| Crystal | Symmetry | Case | Theory | Mean-field Curie temperature from HSE06 energy mapping [K] | Paramagnetic Curie temperature θp by energy-mapping analysis with HSE06 [K] | Magnon bandwidth from HSE06 energy mapping [meV] | Magnon stiffness by total-energy mapping with HSE06 [meV Å²] |
|---|---|---|---|---|---|---|---|
| O12 Sr3 V5 | Ia-3d | transition: Curie | HSE06 fit to orders | 101 | 93 | 75 | 75 |